| formula | system | method | remark | E(top layer) − E(layer 6) [eV] | E_seg (layer 6 → layer 2), negative if favorable [eV] | total-energy difference E_3rd layer − E_6th layer [eV] | energy of the atom in the fourth layer relative to the sixth layer [eV] |
|---|---|---|---|---|---|---|---|
| clean InSb (110) facet | neutral N atom on Sb's site, surface supercell of 1.80 nm² | RPBE//r2SCAN+rVV10 | r2SCAN+rVV10 missed its lab check | -0.12 | -0.29 | 0.11 | -0.06 |
| clean GaP (110) facet | neutral N atom on P's site, surface supercell of 1.25 nm² | RPBE//r2SCAN+rVV10 | r2SCAN+rVV10 missed its lab check | -0.14 | -0.24 | 0.09 | -0.03 |